Calculated properties

r2SCAN gives a (110) slab of FePtCu2 intermetallic [P4mm] (9.5 Å thick layer) a density of states within about 0.2 eV of the Fermi energy of 0.548 states/eV per atom, a spin polarization near E_F of -35.41 % and a maximum local spin moment of 3.251 μ_B.
r2SCAN predicts that Ag6InAu [P4/mmm] has a density of states within about 0.4 eV of the Fermi energy of 0.275 states/eV per atom and a ΔE_mix vs. Pm-3m Ag3In and Pm-3m Ag3Au of -2.181 meV/atom.